DFT results

gaseous Ti(SiMe3)(NMe2)3 by PBE0-D3(BJ) -> Ti-Si bond length (central atom to ligand) 2.604 Å, Ti-N bond length (central atom to ligand) 1.885 Å, intrinsic atomic orbital charge on the central Ti 1.14 e, atoms-in-molecules (AIM) charge of the central Ti atom 1.89 e
silyl-transfer reaction TiI₄ + SiHCl₃ → Ti(SiCl₃)I₃ + HI in the gas phase by ωB97X-D3(BJ) -> distance between the newly bonded Ti and Si atoms in the first product 2.49 Å, Mayer bond order between the newly bonded Ti and Si atoms in the first product 0.90, Hirshfeld charge of Ti in the first product 0.17 e, r(H–I) for the bond formed in the second product 1.61 Å, H–I Mayer bond order in the second product (new bond) 0.99
the gas-phase silylation TiF4 + Si2H6 → Ti(SiH3)F3 + SiH3F by ωB97X-D3(BJ) -> distance between the newly bonded Ti and Si atoms in the first product 2.54 Å, Mayer bond order between the newly bonded Ti and Si atoms in the first product 0.96, Hirshfeld charge of Ti in the first product 0.65 e, r(Si–F) for the bond formed in the second product 1.61 Å, Si–F Mayer bond order in the second product (new bond) 1.06, Si Hirshfeld charge (product 2) 0.43 e
homogeneous gas-phase reaction of the Ti(N(CH$_{3}$)$_{2}$)4 precursor with SiH$_{4}$ (silylated product Ti(N(CH$_{3}$)$_{2}$)3(SiH$_{3}$), byproduct HN(CH$_{3}$)$_{2}$) by ωB97X-D3(BJ) -> distance between the newly bonded Ti and Si atoms in the first product 2.58 Å, Mayer bond order between the newly bonded Ti and Si atoms in the first product 0.87, Hirshfeld charge of Ti in the first product 0.40 e, r(H–N) for the bond formed in the second product 1.01 Å, H–N Mayer bond order in the second product (new bond) 0.98
silylation channel of the gas-phase TiF$_{4}$ + SiH$_{2}$Cl$_{2}$ reaction leading to Ti(SiHCl$_{2}$)F$_{3}$ + HF by ωB97X-D3(BJ) -> distance between the newly bonded Ti and Si atoms in the first product 2.54 Å, Mayer bond order between the newly bonded Ti and Si atoms in the first product 0.92, Hirshfeld charge of Ti in the first product 0.64 e, r(H–F) for the bond formed in the second product 0.93 Å, H–F Mayer bond order in the second product (new bond) 0.97
gaseous Ti(SiH3)(OMe)3 by PBE0-D3(BJ) -> Ti-Si bond length (central atom to ligand) 2.580 Å, Ti-O bond length (central atom to ligand) 1.765 Å, intrinsic atomic orbital charge on the central Ti 1.29 e, atoms-in-molecules (AIM) charge of the central Ti atom 2.06 e